Computed values

- BrCs (space group P6$_3$/mmc), hexagonal wurtzite as starting point: WC (remark: doubtful: it includes the strain energy of another functional's geometry) energy per atom referenced to the CsCl-type structure 36.11 meV atom⁻¹
- RuSi (space group F$\bar{4}$3m): RPA@r2SCAN energy per atom referenced to the CsCl-type structure 1059 meV atom⁻¹